Calculations on H6 O6 Pb1 Rb2 (R-3, No. 148) with r2SCAN yield an ab-plane effective electron mass of 0.56 m_e and an electron effective mass along [001] of 0.48 m_e. With r2SCAN, we obtain for La6 Rh1 Sn2 (P-62m, No. 189) an ωp of 1.29 eV, a √⟨v_F²⟩ of 1.44 ×10⁵ m/s, a figure of merit ρ0λ of 48.0 ×10⁻¹⁶ Ω m², a smallest intraband plasma frequency of 1.19 eV, a largest intraband plasma frequency of 1.46 eV and a figure of merit ρλ along the optimal transport axis of 37.2 ×10⁻¹⁶ Ω m². With r2SCAN, we obtain for As2 Ca2 O7 (P-1, No. 2) a stiffness matrix element C24 of 3.3 GPa, a stiffness matrix element C25 of -4.1 GPa, a stiffness matrix element C26 of -14.1 GPa, a stiffness matrix element C34 of -9.1 GPa, a stiffness matrix element C35 of 10.0 GPa and a stiffness matrix element C36 of -10.4 GPa. Calculations on Co1 Na3 O8 Tl3 (R-3m, No. 166) with r2SCAN yield an O 2p electron count per atom (filled states) of 5.0 and an occupied O 2p band center relative to the valence band maximum of -2.31 eV. Calculations on Mn3Ir (P21/m) with r2SCAN yield a DOS at the Fermi level (SOC included) of 0.53 per eV per atom and a SOC-corrected cohesive energy of 4.36 eV/atom. Calculations on Au1 Bi1 In4 Se8 (R3m, No. 160) with r2SCAN+rVV10 shifted to the HSE06 gap yield a zero-frequency electronic refractive index of 3.52, a clamped-ion dielectric permittivity ε(∞) of 12.4, a refractive index at a wavelength of 589 nm of 3.61, a long-wavelength refractive-index anisotropy of 0.161, a Δn at 589 nm of 0.060 and a photon energy hν at the 1 per micron onset of direct absorption of 0.57 eV. With r2SCAN, we obtain for Ba2 Pd1 Zn6 (P-3m1, No. 164) a D(EF) of 0.54 per eV per atom. Calculations on YBS3 (P21/c) with r2SCAN yield an Y 4d electron count per atom (filled states) of 1.7, a B 2p electron count per atom (filled states) of 2.3, a S 3p electron count per atom (filled states) of 4.5 and an occupied S 3p band center relative to the valence band maximum of -2.53 eV.